r2SCAN meta-GGA gives boron interstitial at the 90-degree Si-core basal-plane Shockley partial in silicon carbide (SiC) in #186 (4H polytype, Burgers vector 1/3⟨1-100⟩, line along ⟨11-20⟩, glide plane (0001), core structure: glide set, with the single-period reconstruction, one defect per 12.3 Å of line) (remark: this method missed its lab check in Si) a defect–dislocation binding energy for q = +1, positive for attraction of 3.12 eV, a defect–dislocation binding energy for q = 0, positive for attraction of 4.45 eV and a defect–dislocation binding energy for q = -1, positive for attraction of 4.70 eV.